Simulation summary

gamma-silicon nitride [Fd-3m] (+3.6% shear strain between [001] and [110]) was studied in PBE, where its mean distance to the nearest neighbour equals 1.812 Å, its shortest distance from N to its first shell of neighbours equals 1.764 Å and its longest distance from N to its first shell of neighbours equals 1.895 Å. Within rev-vdW-DF2, AlB5P6 [Amm2] is found to have an energy of formation of 0.11 eV per atom.